Compound	Symmetry	Case	Theory	Remark	Result
Ge3 Mg1 O4	-	two-dimensional crystal	HSE06 hybrid DFT	doubtful	EA 2.8 eV
Mn3 Sn1 (0001) surface	P6₃/mmc, no. 194	8.5 Å slab	GGA-PBE	doubtful: it includes the strain energy of another functional's geometry	surface energy per unit area 1.5 J m⁻²
Ag3 Au1 Na4 Se2 Te2	Fmm2, no. 42	-	r2SCAN meta-GGA	-	E_f -0.7 eV per atom
Ge2 Ni1 Pd1 (1 1 0) surface	Pmm2, no. 25	7.3 Å slab	DFT-LDA	doubtful: it includes the strain energy of another functional's geometry	surface energy per unit area 1.0 J m⁻²
Al1 In2 Sb3 (112̄0) surface	P3m1, no. 156	4.5 Å slab	PET-OMat-S (machine-learned potential)	-	surface energy per unit area 0.3 J m⁻²
Al1 In2 P2 Sb1 (112̄0) surface	P3̄m1, no. 164	3.8 Å slab	PET-MAD-S 1.6 (machine-learned potential)	-	surface energy per unit area 0.4 J m⁻²
Al2 S1 Se1	R3m, no. 160	two-dimensional crystal, layer count 1	PBE+D3(BJ)	-	mean nearest-neighbour (NN) spacing 2.384 angstrom; thickness between the outermost atoms 4.820 angstrom; cell parameter a 3.638 angstrom
Ge2BiSbTe5	Cm	-	r2SCAN meta-GGA	-	E_f -0.1 eV per atom
In2 S1 Se1	R3m, no. 160	two-dimensional crystal, layer count 1	PET-OMat-S+D3(BJ) (machine-learned potential)	-	energy of cleavage 0.3 J m⁻²
Fe2 Ni1 Pt1	Pmmm, no. 47	-	GGA-PBEsol	-	electronic DOS in a window of about ±0.2 eV centered on the Fermi energy 0.633 states/eV per atom; average Fermi velocity 4.072 10⁵ m/s; spin polarization ratio near the Fermi energy -40.42 %; maximum site-projected spin moment 2.670 μ_B
Br1 Cl1 Cu1 Li1 (112̄0) surface	P3m1, no. 156	7.8 Å slab	GGA-PBEsol	-	mean nearest-neighbour (NN) spacing 2.296 angstrom; z_max − z_min of the slab's atomic positions 6.322 angstrom; min. internuclear distance 2.219 angstrom
As2 Ga3 Sb1 (1 0 0) surface	C2, no. 5	18.5 Å slab	GGA-PBEsol	-	mean nearest-neighbour (NN) spacing 2.478 angstrom; z_max − z_min of the slab's atomic positions 17.20 angstrom; min. internuclear distance 2.417 angstrom
Pt2GeSi	P21/m	(010) surface, 7.3 Å film	GGA-PBE	-	work function Φ 4.7 eV
NaHg2SI	P4/mmm	-	WC	-	calculated E_gap 0.0 eV
Al1 Pd6 Zn1	P4/mmm, no. 123	-	PET-OMat-S (machine-learned potential)	-	mean atomic volume 15 A^3/atom
Ga1 In1 N2 (0 1 0) surface	Cm, no. 8	5.0 Å slab	GGA-PBEsol	-	VBM depth below vacuum 5.4 eV